DFT results

When N₂ as a molecular interstitial in an amorphous InGaZnO₄ model obtained by cooling at 270 K ps⁻¹ (next to a void, where at charge 0 it settles as molecular N₂, one N forming a 2.62 Å bond to In and the other lacking metal bonds, Fermi level at the bottom of the conduction band, N₂ gas as the reference state) is calculated with r2SCAN meta-GGA (remark: a learned potential made the glass; not checked against measurements; without dispersion; one site in one model), the E_form, charge state 0 is 0.36 eV.

We ran optB88-vdW//rev-vdW-DF2 on Al(C2H5)Cp adsorbed on Al-terminated RuAl(100) (remark: the same calculation in rev-vdW-DF2 missed its lab check) and found that its formation energy E_f with respect to solid aluminum and gaseous CH₄ and H₂ is 5.97 eV.

When CH₂C(C)O(ads) on Mo(110) is calculated with optB88-vdW//rev-vdW-DF2 (remark: the same calculation in rev-vdW-DF2 missed its lab check), the ΔEf (vs. CH₄(g), H₂O(g), H₂(g)) is 2.08 eV.

We ran r²SCAN+rVV10//rev-vdW-DF2 on adsorbed CH₃C(CH₃)NCCH₂ on Ni/Si-terminated NiSi(111) (remark: the same calculation in rev-vdW-DF2 missed its lab check) and found that its ΔEf (vs. CH₄(g), NH₃(g), H₂(g)) is 4.55 eV.

We ran r²SCAN+rVV10//rev-vdW-DF2 on SiHI adsorbate on CoSi₂(111), Si-terminated (remark: the same calculation in rev-vdW-DF2 missed its lab check) and found that its ΔEf (vs. SiH₄(g), HI(g), H₂(g)) is -1.94 eV.

When O vacancy in the vicinity of the a-InGaZn₄O₇/a-Al₂O₃ interface (z = 3.0 Å into a-Al₂O₃ (z = 0 at interface 1), bonding neighbors: 3 Al, EF = 0 at the a-InGaZn₄O₇ VBM, O₂ molecules as chemical potential reference) is calculated with HISS (remark: one site in one model; the defect moves or rebonds away from this site; not converged with the cell's size; a lower structure may be missing; not checked against measurements), the E_form(q = +2) is -1.61 eV.

We ran HISS on interstitial H near the interface of Al2O3 on 4H-SiC(0001) (1.2 Å into the amorphous Al2O3 from interface 1, the Si face, (0001), of 4H-SiC against Al2O3, bonded to 1 O at charge +1, bonded to 2 Al at charge -1, Fermi level at the VBM of 4H-SiC, against H2 molecules) (remark: one site in one model; includes a wider rearrangement of the stack; not checked against measurements) and found that its E_form(q = +1) is -2.62 eV.

We ran rev-vdW-DF2 on IrO(CH₂CHCH₂)(ads) on Ir(211) (remark: this method missed its lab check) and found that its formation energy referenced to solid Ir and gas-phase CH₄, H₂O and H₂ is 2.03 eV.

We ran HSE06 hybrid DFT on one added water molecule (whole or as two hydroxyls) in amorphous In-Zn oxide (In:Zn = 1:1) (at a site beside a void where it rests at charge 0 as two hydroxyls, with O bonded to Zn at 1.98 Å, Zn at 2.08 Å, In at 2.32 Å, and O bonded to Zn at 2.03 Å, Zn at 2.03 Å, In at 2.24 Å, Fermi level at the conduction band minimum, against water vapour) (remark: a learned potential made the glass; not checked against measurements, and a related check on crystals missed; without dispersion; one site in one model; includes a lasting rearrangement of the glass) and found that its E_form, charge state 0 is -1.49 eV.

When Al(CH₃CH(CH₂)CH₃)3Cl adsorbed on the Al/Rh-terminated RhAl(110) surface is calculated with optB88-vdW//rev-vdW-DF2 (remark: the same calculation in rev-vdW-DF2 missed its lab check), the formation energy referenced to solid Al and gas-phase CH₄, HCl and H₂ is 4.76 eV.

When flake-C13 adsorbed on Ru(0001) (flake-C13: three fused rings of six bare carbon atoms, around one that they share) is calculated with r²SCAN+rVV10//rev-vdW-DF2 (remark: the same calculation in rev-vdW-DF2 missed its lab check), the energy of formation from CH₄(g) and H₂(g) is 22.00 eV.

When cyclo[CCHCHCHCH](ads) on Rh(211) is calculated with rev-vdW-DF2 (remark: this method missed its lab check), the energy of formation from CH₄(g) and H₂(g) is 4.16 eV.

We ran RPBE//rev-vdW-DF2 on CHC adsorbed on Co/Si-terminated CoSi(100) precovered with 15.4 Si per nm² (1.17 nm² cell) (remark: the same calculation in rev-vdW-DF2 missed its lab check on clean surfaces; the surface itself rearranges) and found that its energy of formation from CH₄(g) and H₂(g) is 3.37 eV and its shift in adsorption energy vs. the clean surface (positive if weaker) is -0.40 eV.

We ran optB88-vdW//rev-vdW-DF2 on CH2N adsorbed on Al-terminated Al3Ta(110) (remark: the same calculation in rev-vdW-DF2 missed its lab check) and found that its ΔEf (vs. CH₄(g), NH₃(g), H₂(g)) is 0.86 eV.

When Ta(NH3)I4 adsorbed on N-terminated ε-TaN(10-11) is calculated with optB88-vdW//rev-vdW-DF2 (remark: the same calculation in rev-vdW-DF2 missed its lab check; some starts fell apart, so it may be short-lived), the formation energy referenced to solid Ta and gas-phase HI, NH₃ and H₂ is -9.02 eV.

We ran HSE06 hybrid DFT on an N vacancy near the interface of Al2O3 on Al0.25Ga0.75N(0001) (6.1 Å into the Al0.25Ga0.75N from interface 2, the N face, (000-1), of Al0.25Ga0.75N against Al2O3, at a site bonded to 1 Al + 3 Ga, Fermi level at the VBM of Al0.25Ga0.75N, against N2 molecules) (remark: one site in one model; not checked against measurements) and found that its E_form(q = +3) is 0.14 eV, its E_form(q = +2) is 0.74 eV, its E_form(q = +1) is 1.28 eV, its E_form(q = 0) is 4.61 eV and its E_form(q = -1) is 8.14 eV.

We ran r²SCAN+rVV10//rev-vdW-DF2 on CF₃C(O)CC(CF₃)O on the Al-terminated (001) surface of θ-phase CuAl₂ (remark: the same calculation in rev-vdW-DF2 missed its lab check) and found that its energy of formation from H₂O(g), CH₄(g), HF(g) and H₂(g) is 7.97 eV.

When the N_O defect in a-In-Ga-Zn-O with a cation ratio of In:Ga:Zn = 5:1:3 (at an O site with original bond lengths of 1.91 and 1.99 Å (Zn–O) and 2.25 Å (In–O), EF at the CBM, relative to ½N₂ and ½O₂) is calculated with HSE06 (relaxed in HSE06) (remark: a learned potential made the glass; not checked against measurements, and a related check on crystals missed; one site in one model), the E_form, charge state +1 is 4.83 eV, the E_form, charge state 0 is 4.66 eV and the E_form, charge state -1 is 3.99 eV.

We ran rev-vdW-DF2 on CH3C(CH2)(CH3)N adsorbed on Mo/N-terminated β-Mo2N(001) (remark: this method missed its lab check) and found that its ΔEf (vs. CH₄(g), NH₃(g), H₂(g)) is 1.77 eV.

We ran optB88-vdW//rev-vdW-DF2 on CH₃C(C)CH₃ adsorbate on Mo₅Si₃(110), Si-terminated (remark: the same calculation in rev-vdW-DF2 missed its lab check) and found that its energy of formation from CH₄(g) and H₂(g) is 2.85 eV.

When F_i defect in amorphous Ga-Zn oxide, cation ratio Ga:Zn = 1:5 (site of a threefold-coordinated fluoride anion at charge -1, F–Zn distances of 1.98, 2.14 and 2.49 Å, Fermi energy at the conduction band edge, with respect to ½F₂) is calculated with DD-PBE0 (remark: a learned potential made the glass; not checked against measurements; one site in one model), the E_form, charge state -1 is -4.13 eV.

When adsorbed Ti(CH₃CH(CH₃)O) on Ti₅Si₃(0001) with mixed Si/Ti termination is calculated with r²SCAN+rVV10//rev-vdW-DF2 (remark: the same calculation in rev-vdW-DF2 missed its lab check; run without spin, with rev-vdW-DF2's change with spin added; the program warned about an electronic state), the formation energy referenced to solid Ti and gas-phase CH₄, H₂O and H₂ is -0.11 eV.

We ran HISS on nitrogen vacancy near the interface of silicon (001) with Si₄O₅N₂ (in a-Si₄O₅N₂ 0.4 Å from interface 1, at a site bound to 3 Si, Fermi energy at the Si valence-band edge, against the isolated N₂ molecule) (remark: one site in one model; not checked against measurements) and found that its E_form(q = 0) is 4.34 eV and its E_form(q = -1) is 5.81 eV.

We ran rev-vdW-DF2 on adsorbed CN on the Si-terminated (011) surface of MnP-type RhSi (axis convention b < a < c) (remark: this method missed its lab check) and found that its ΔEf (vs. CH₄(g), NH₃(g), H₂(g)) is 2.50 eV.